* hexagonal SiGe in P$\bar{6}$m2, hexagonal, arsenic substitutional on germanium (site 1 of 3), 1 of 24 replaced: optB88-vdW (remark: doubtful: it includes the strain energy of another functional's geometry) substitution energy E$_{sub}$ 0.39 eV
* beta-lithium orthotantalate, tin substitutional on tantalum, 1 of 4 replaced: r2SCAN+D3(BJ)-ATM substitution energy E$_{sub}$ 7.54 eV
* monoclinic Zr$_2$Ta$_2$MoC$_5$ in C2/m, monoclinic, phosphorus substitutional on carbon (next to 6 Ta), 1 of 15 replaced: MACE-MPA-0 (machine-learned potential) substitution energy E$_{sub}$ 0.89 eV
* tetragonal CaRh$_2$GaSi in P4/nmm, tetragonal, zinc substitutional on gallium, 1 of 6 replaced: HSE06 (remark: doubtful: it includes the strain energy of another functional's geometry) substitution energy E$_{sub}$ 0.50 eV
* Nb2GaC MAX phase in P63/mmc, As substituting for Ga, 1 in 8: LDA (remark: doubtful: it includes the strain energy of another functional's geometry) substitution energy E$_{sub}$ -0.07 eV
* trigonal Sn$_4$S$_3$Se$_5$ in P3m1, trigonal, phosphorus substitutional on selenium (site 2 of 5), 1 of 15 replaced: optB88-vdW (remark: doubtful: it includes the strain energy of another functional's geometry) substitution energy E$_{sub}$ 1.82 eV
* triclinic ZnIn$_3$AsTe$_4$ in P1, triclinic, antimony substitutional on zinc, 1 of 4 replaced: r2SCAN substitution energy E$_{sub}$ 2.62 eV
* kesterite copper zinc germanium sulfide, gallium substitutional on zinc, 1 of 4 replaced: PET-OMAD-S (machine-learned potential) substitution energy E$_{sub}$ 0.58 eV
* Mg7Ga4 in P-6m2, Si substituting for Ga (11-fold site), 1 in 12: LDA (remark: doubtful: the cell isn't fully relaxed) substitution energy E$_{sub}$ 0.39 eV
* tetragonal ZrMoAl$_6$ in P4/mmm, tetragonal, niobium substitutional on zirconium, 1 of 4 replaced: HSE06 substitution energy E$_{sub}$ 0.07 eV
* ZrPdAl5 in P4/mmm, Ni substituting for Pd, 1 in 4: PBEsol substitution energy E$_{sub}$ 0.29 eV
* tetragonal CaAlSi in I4$_1$md, tetragonal, antimony substitutional on silicon, 1 of 10 replaced: SevenNet-0 (machine-learned potential) substitution energy E$_{sub}$ -0.09 eV
* monoclinic SrPtGa$_3$ in C2/c, monoclinic, silicon substitutional on gallium (5-fold site), 1 of 18 replaced: r2SCAN substitution energy E$_{sub}$ -0.02 eV
* tetragonal TiRh$_4$Zn$_2$Al in P4/mmm, tetragonal, tantalum substitutional on titanium, 1 of 4 replaced: PET-OMat-S (machine-learned potential) substitution energy E$_{sub}$ 0.53 eV
* Ti3Al in P63/mmc, Au substituting for Ti, 1 in 18: r2SCAN substitution energy E$_{sub}$ -0.10 eV
* orthorhombic Cu$_2$HgSiSe$_2$Te$_2$ in Fmm2, orthorhombic, gallium substitutional on mercury, 1 of 4 replaced: HSE06 (remark: doubtful: it includes the strain energy of another functional's geometry) substitution energy E$_{sub}$ 0.37 eV